Calculated properties

* Sr₂CoSbO₆ (P2₁/c): r²SCAN+U shifted to the HSE06 gap refractive index for 589 nm light polarised parallel to the b-axis 2.12, n(589 nm) at 4° from the a axis 2.13, refractive index at 589 nm nearly normal to the ab plane 2.39
* CsNdHgTe₃ (Cmcm): r²SCAN+rVV10 shifted to the HSE06 gap refractive index n_a at 589 nm 3.30, refractive index for 589 nm light polarised parallel to the b-axis 2.94, refractive index n_c at 589 nm 3.31
* Sr₂YPaP₄ (P2/m): r²SCAN+rVV10 shifted to the HSE06 gap index of refraction at 589 nm for light polarized perpendicular to the ab-plane 3.33, refractive index for 589 nm light polarised parallel to the b-axis 3.73, refractive index n_a at 589 nm 3.77
* K₂NaSb (P6₃/mmc): r²SCAN+rVV10 shifted to the HSE06 gap index of refraction at 589 nm for light polarized perpendicular to the c-axis 3.38, refractive index n_c at 589 nm 3.36
* BiTiBO5 (C2/c): r²SCAN shifted to the HSE06 gap n(589 nm) at 3° from the a axis 2.43, refractive index for 589 nm light polarised parallel to the b-axis 2.49, refractive index at 589 nm nearly normal to the ab plane 2.49
* Be₂(BO₃)F (R3̄c): r²SCAN shifted to the HSE06 gap index of refraction at 589 nm for light polarized perpendicular to the c-axis 1.51, refractive index n_c at 589 nm 1.43
* argyrodite Cu₈SiS₆: r²SCAN shifted to the HSE06 gap refractive index n_a at 589 nm 3.27, refractive index for 589 nm light polarised parallel to the b-axis 3.21, refractive index n_c at 589 nm 3.25
* AgCoF4 (P-1): r²SCAN+U shifted to the HSE06 gap n (λ = 589 nm, E nearly ⊥ bc) 2.16, index of refraction at 589 nm for light polarized 35° from the c-axis 2.47, refractive index at 589 nm in a direction 25° from the b axis 3.41
* RbKOs2O8 (I-4m2): r²SCAN shifted to the HSE06 gap index of refraction at 589 nm for light polarized perpendicular to the c-axis 1.26, refractive index n_c at 589 nm 1.59
* PuP₂IO₈ (C2/m): r²SCAN shifted to the HSE06 gap index of refraction at 589 nm for light polarized 9° from the c-axis 1.43, refractive index at 589 nm in a direction 6° from the b axis 1.80, n (λ = 589 nm, E nearly ⊥ bc) 2.32
* CsBr₂ (I4/mmm): r²SCAN+rVV10 shifted to the HSE06 gap index of refraction at 589 nm for light polarized perpendicular to the c-axis 1.66, refractive index n_c at 589 nm 3.76
* Li₄NiNbO₆ (C2): r²SCAN+U shifted to the HSE06 gap index of refraction at 589 nm for light polarized 37° from the c-axis 2.15, refractive index for 589 nm light polarised parallel to the b-axis 2.23, n(589 nm) at 19° from the a axis 2.46
* Ba2LaFeO5 (P21/c): r²SCAN+U shifted to the HSE06 gap refractive index for 589 nm light polarised parallel to the b-axis 1.98, n(589 nm) at 30° from the a axis 1.99, index of refraction at 589 nm for light polarized 59° from the c-axis 2.01
* KBeInCl₄ (P2₁/m): r²SCAN+rVV10 shifted to the HSE06 gap n (λ = 589 nm, E nearly ⊥ bc) 1.86, refractive index for 589 nm light polarised parallel to the b-axis 1.89, index of refraction at 589 nm for light polarized 5° from the c-axis 1.89
* Rb₂NdErTe₄ (P2/m): r²SCAN+rVV10 shifted to the HSE06 gap index of refraction at 589 nm for light polarized perpendicular to the ab-plane 2.59, refractive index n_a at 589 nm 2.91, refractive index for 589 nm light polarised parallel to the b-axis 2.91
* C14H15ClN2O2S (P-1): r²SCAN+rVV10 shifted to the HSE06 gap index of refraction at 589 nm for light polarized 42° from the c-axis 1.75, refractive index at 589 nm in a direction 42° from the b axis 1.83, n(589 nm) at 23° from the a axis 1.91
* Cs2Rb2TeSe (P4mm): r²SCAN+rVV10 shifted to the HSE06 gap index of refraction at 589 nm for light polarized perpendicular to the c-axis 1.99, refractive index n_c at 589 nm 2.00
* RbLaGeSe₄ (P2₁): r²SCAN+rVV10 shifted to the HSE06 gap refractive index at 589 nm nearly normal to the ab plane 2.42, n(589 nm) at 7° from the a axis 2.57, refractive index for 589 nm light polarised parallel to the b-axis 2.58
* Na₂LiTlBr₄ (Cmcm): r²SCAN+rVV10 shifted to the HSE06 gap refractive index n_a at 589 nm 1.90, refractive index for 589 nm light polarised parallel to the b-axis 1.90, refractive index n_c at 589 nm 1.88
* MgNiTi₂O₆ (R3): r²SCAN+U shifted to the HSE06 gap index of refraction at 589 nm for light polarized perpendicular to the c-axis 2.26, refractive index n_c at 589 nm 2.10
* chromic iodide (CrI₃) (C2/m): r²SCAN+U+rVV10 shifted to the HSE06 gap refractive index at 589 nm nearly normal to the ab plane 3.06, n(589 nm) at 3° from the a axis 3.44, refractive index for 589 nm light polarised parallel to the b-axis 3.54
* BiTa7O19 (P-6c2): r²SCAN shifted to the HSE06 gap with spin–orbit coupling index of refraction at 589 nm for light polarized perpendicular to the c-axis 2.31, refractive index n_c at 589 nm 2.36
* C₁₈H₂₆Cl₂N₂ (P1̄): r²SCAN+rVV10 shifted to the HSE06 gap n(589 nm) at 50° from the a axis 1.57, n(589 nm) at 42° from the a axis 1.84, index of refraction at 589 nm for light polarized 29° from the c-axis 1.93
* Ba₃CaPa₂N₆ (C2/m): r²SCAN shifted to the HSE06 gap index of refraction at 589 nm for light polarized 36° from the c-axis 2.94, refractive index for 589 nm light polarised parallel to the b-axis 3.00, n(589 nm) at 19° from the a axis 3.01